| crystal | space group | method | result |
|---|---|---|---|
| Au2Pt2Ca5 | No. 64 | r2SCAN | number of 5d electrons per platinum atom in filled states 9.5; Pt 5d-band center vs. EF (occupied states) -2.94 eV; number of 5d electrons per gold atom in filled states 9.9; Au 5d-band center vs. EF (occupied states) -4.79 eV |
| Y2RhIrIn4 | Amm2 | r2SCAN | number of 5s electrons per indium atom in filled states 1.1; In 5s-band center vs. EF (occupied states) -6.15 eV; number of 5p electrons per indium atom in filled states 2.2; In 5p-band center vs. EF (occupied states) -3.02 eV |
| Sr8Sb5Br | No. 82 | r2SCAN+rVV10 | number of 5s electrons per antimony atom in filled states 1.8; occupied Sb 5s band center relative to the valence band maximum -8.14 eV; number of 5p electrons per antimony atom in filled states 5.0; occupied Sb 5p band center relative to the valence band maximum -1.26 eV; number of 4p electrons per bromine atom in filled states 5.7; occupied Br 4p band center relative to the valence band maximum -5.05 eV |
| Y2Pd3AgGa4 | P-4m2 | r2SCAN | number of 4s electrons per gallium atom in filled states 1.2; Ga 4s-band center vs. EF (occupied states) -6.75 eV; number of 4p electrons per gallium atom in filled states 2.3; Ga 4p-band center vs. EF (occupied states) -2.88 eV |